{"formula": "amorphous indium gallium zinc oxide with an atomic ratio of In:Ga:Zn = 1:3:2", "case": "O atom (bonded to 2 Ga and 1 Zn; 3.95 Å from the defect) at interstitial H (charge +1; as a hydroxyl; nearest metals Zn at 2.3 Å, Ga at 2.3 Å, Zn at 2.8 Å, Ga at 2.9 Å and Ga at 3.0 Å)", "xc": "HSE06 on r2SCAN geometries", "remark": "such values missed their lab check; a learned potential made the glass; includes a lasting rearrangement of the glass", "quadrupole coupling C_Q of ¹⁷O [MHz]": -3.64}
{"formula": "an extra N atom in amorphous Ru70Ta30", "case": "mean over cells", "xc": "r2SCAN", "remark": "not checked against measurements; a learned potential made the glass", "zero-point correction to the activation energy of permeation (from N2 gas) [eV]": -0.01}
{"formula": "adsorbate-free β-Ga2O3(010)", "case": "I atom (bonded to 2 Ga of the surface) of reacted SiH2I2 (split into SiH2 (on O) and 2 × I (on Ga)), surface coverage 0.73 nm⁻²", "xc": "r2SCAN ΔSCF on r2SCAN+rVV10 geometries", "remark": "not checked against measurements; the surface is metastable, as it has a lower form; other products may be lower", "core-level I 3d5/2 binding-energy shift (relative to I bonded to Si in gaseous SiH2I2) [eV]": -0.48, "initial-state part of the I 3d5/2 shift (relative to I bonded to Si in gaseous SiH2I2) [eV]": 0.96, "final-state (screening) part of the I 3d5/2 shift (relative to I bonded to Si in gaseous SiH2I2) [eV]": -1.44}
{"formula": "4H-carborundum", "case": "complex formed by a Be substitutional on Si and a Sc substitutional on Si, 4H polytype, charge 0, spin 1/2, on the quasi-cubic site of Si and the quasi-cubic site of Si, about C1 symmetry, nucleus: Sc with 5 C at 2.12 to 2.91 Å, part of the defect, 3.79 Å from the atom with the most spin", "xc": "DD-PBE0 on HSE06 geometries", "remark": "transition-metal guests' couplings missed their lab check", "isotropic ⁴⁵Sc hyperfine coupling a [MHz]": 15.6, "axial ⁴⁵Sc hyperfine coupling b (A∥ = a + 2b) [MHz]": 10.9}
{"formula": "zirconium disilicide (ZrSi2)", "sg": "Cmcm", "case": "unsupported 4.71-nm-thick nanosheet with (010) faces, made, 31 atomic layers, Si termination top and bottom, bulk-truncated d_12(Si–Zr) = 2.14 Å", "xc": "r2SCAN", "density of states at the Fermi level [states/(eV atom)]": 0.272}
{"formula": "bixbyite diindium trioxide", "sg": "Ia-3", "case": "complex formed by a Mg substitutional on In and the In vacancy, In sites: CN = 6 to O, d_avg = 2.18 Å, and CN = 6 to O, d_avg = 2.19 Å, M = 0 μB (q = -2), 1 μB (q = -3), metastable at q = -2", "xc": "DD-r2SCAN", "remark": "one charge is never the lowest (negative U); a lower electronic state was found; the pair isn't bound at some charges; from an extrapolated curve; such values missed their lab check", "relaxation energy (charge -3, from the geometry of charge -2) [eV]": 4.37}
{"formula": "CaTiO3 in the perovskite structure with 1 La and 1 Al substituting for Ca and Ti, respectively, per 8 f.u.", "case": "single SQS, zero stress, space group P1, pseudocubic axes with a ≤ b ≤ c", "xc": "LDA", "remark": "not checked against measurements; the perovskite cell's tilts and polarity may come from its cation order", "mean bond angle at the anions that join octahedra [degrees]": 155.0, "largest deviation of a cell angle from 90° [degrees]": 0.8}
{"formula": "an O vacancy with added F near the interface of SiO2 on the polar faces of 4H-SiC", "case": "3.1 Å into the amorphous SiO2 from interface 1, the Si face, (0001), of 4H-SiC against SiO2", "xc": "HISS", "remark": "one site in one model; the same calculation in HSE06 missed its lab check", "transition level above valence band of 4H-SiC (+1/0) [eV]": 2.99, "transition level above valence band of 4H-SiC (0/-1) [eV]": 3.54}